DFT results

Within HSE06 hybrid DFT, the N–C complex (N_C–C_Si) in 4H-SiC (most stable geometry for each charge state) (remark: not checked against measurements) is found to have a relaxation volume in charge state 0 of -7.5 Å3, a slope of the defect formation energy versus biaxial strain in the (001) plane (tensile positive) for charge state 0 of 119 meV/%, a minimum ∂E_form/∂ε over orientations, uniaxial tension along [100] with lateral relaxation, charge state 0 of -12 meV/% and a strain derivative of the defect formation energy for uniaxial stress along [100] (tensile strain positive), charge state 0, maximum over defect orientations of 165 meV/%. Within r2SCAN meta-GGA, the vacancy–Sc complex (v_N–Sc_Al) in wurtzite AlN (most stable geometry for each charge state) (remark: not checked against measurements) is found to have a relaxation volume in charge state 0 of 4.7 Å3, a slope of the defect formation energy versus biaxial strain in the (001) plane (tensile positive) for charge state 0 of -172 meV/%, a minimum ∂E_form/∂ε over orientations, uniaxial tension along [100] with lateral relaxation, charge state 0 of -99 meV/% and a strain derivative of the defect formation energy for uniaxial stress along [100] (tensile strain positive), charge state 0, maximum over defect orientations of -43 meV/%. Within r2SCAN meta-GGA, the Zn–O complex (Zn_Ga–O_N) in hexagonal GaN (most stable geometry for each charge state) (remark: not checked against measurements) is found to have a relaxation volume in charge state 0 of 1.5 Å3, a slope of the defect formation energy versus biaxial strain in the (001) plane (tensile positive) for charge state 0 of -31 meV/%, a minimum ∂E_form/∂ε over orientations, uniaxial tension along [100] with lateral relaxation, charge state 0 of -12 meV/% and a strain derivative of the defect formation energy for uniaxial stress along [100] (tensile strain positive), charge state 0, maximum over defect orientations of -9 meV/%. The vacancy–Si complex (v_P–Si_In) in cubic InP in F4̄3m, No. 216 (most stable geometry for each charge state) was studied in DD-r2SCAN, where its relaxation volume in charge state 0 equals -26.5 Å3, its lowest (most negative or least positive) strain derivative of the formation energy among defect orientations, (001) biaxial tension, q = 0 equals 72 meV/%, its biaxial strain coefficient of the defect formation energy ((001) plane, tensile positive), highest value over all orientations, charge state 0 equals 177 meV/%, its minimum ∂E_form/∂ε over orientations, uniaxial tension along [110] with lateral relaxation, charge state 0 equals -5 meV/% and its strain derivative of the defect formation energy for uniaxial stress along [110] (tensile strain positive), charge state 0, maximum over defect orientations equals 159 meV/%. The H–Ca complex (Hᵢ–Ca_La) in rhombohedral perovskite LaAlO₃ (most stable geometry for each charge state) was studied in DD-r2SCAN (remark: rough, as the host's stress is far from linear; the pair may not be bound; not checked against measurements), where its relaxation volume at charge -2, Fermi level at the top of the valence band equals 4.8 Å3, its defect relaxation volume in charge state -2 at EF = E_CBM equals 7.5 Å3, its dE_f/dε_∥ ((001) biaxial strain, tension positive, charge state -2, EF = E_VBM) equals -25 meV/%, its minimum ∂E_form/∂ε over orientations, uniaxial tension along [100] with lateral relaxation, charge state -2, Fermi level at Ev equals -124 meV/% and its maximum strain derivative of the defect formation energy over orientations, uniaxial tension along [100], charge state -2, Fermi level at the VBM equals 56 meV/%. Ca on Al's site next to Ge on Al's site in alpha-Al2O3 in R-3c (in its lowest form at each charge) was studied in HSE06 hybrid DFT (remark: not checked against measurements), where its relaxation volume at charge +2, Fermi level at the top of the valence band equals 15.1 Å3 and its defect relaxation volume in charge state +2 at EF = E_CBM equals 31.5 Å3. Within r2SCAN meta-GGA, interstitial Ar in cubic BAs in F-43m (in the lowest form on its migration path) (remark: not checked against measurements) is found to have a relaxation volume in charge state 0 of 26.7 Å3. Within DD-r2SCAN, the Y–W complex (Y_Hf–W_Hf) in HfZrO₄ in Pc, No. 7 (ordered phase of the alloy, minimum-energy defect configuration at each q) (remark: not checked against measurements) is found to have a relaxation volume at charge +1, Fermi level at the top of the valence band of 2.1 Å3, a defect relaxation volume in charge state +1 at EF = E_CBM of 4.3 Å3, a dE_f/dε_∥ ((001) biaxial strain, tension positive, charge state +1, EF = E_VBM) of -53 meV/% and a strain sensitivity of the charged-state formation energy at the VBM, q = +1, uniaxial tensile stress along [100], signed per unit tensile strain of -45 meV/%. A Pt interstitial defect (Ptᵢ) in quartz-type GeO₂ (most stable configuration on the diffusion path) was studied in r2SCAN meta-GGA (remark: a rival form or path lies close; not checked against measurements), where its relaxation volume at charge +2, Fermi level at the top of the valence band equals 8.1 Å3 and its defect relaxation volume in charge state +2 at EF = E_CBM equals 21.4 Å3. A F interstitial defect (Fᵢ) in Ta₂AlC in P6₃/mmc, No. 194 (ground-state configuration, F adjacent to 3 Al and 2 Ta) was studied in r2SCAN meta-GGA (remark: rough, from a coarse k-mesh), where its trace of the relaxation volume tensor equals 4.1 Å3. Within r2SCAN meta-GGA, a Ni interstitial defect (Niᵢ) in monoclinic HfO₂ in P2₁/c, No. 14 (most stable geometry for each charge state) (remark: not checked against measurements) is found to have a relaxation volume at charge +2, Fermi level at the top of the valence band of 6.0 Å3, a defect relaxation volume in charge state +2 at EF = E_CBM of 7.7 Å3, a dE_f/dε_∥ ((001) biaxial strain, tension positive, charge state +2, EF = E_VBM) of -137 meV/% and a strain sensitivity of the charged-state formation energy at the VBM, q = +2, uniaxial tensile stress along [100], signed per unit tensile strain of -54 meV/%. Within HSE06 hybrid DFT, Se on C's site next to a vacancy of C in C in Fd-3m (in the lowest form on its migration path) (remark: depends on the cell's size; a rival form or path lies close; the same calculation in r2SCAN missed its lab check) is found to have a relaxation volume in charge state 0 of 4.8 Å3.